{"compound": "Al2 Cu1", "space_group": "I4/mcm, tetragonal", "system": "isolated [100] nanowire with a diameter of 1.48 nm, made, 72-atom Al48Cu24 repeat unit", "method": "PBEsol on rescaled r²SCAN geometries", "remark": "partly reconstructed from the ideal cut", "density of states at the Fermi level [states/(eV atom)]": 0.295}
{"compound": "Al1 Ti1", "space_group": "P4/mmm, tetragonal", "system": "self-supporting film (orientation (111), thickness 0.92 nm), 4-atomic-layer film, indexed in the four-atom cell setting", "method": "PBEsol on rescaled r²SCAN geometries", "remark": "functionals differ widely on its moments", "density of states at the Fermi level [states/(eV atom)]": 1.10}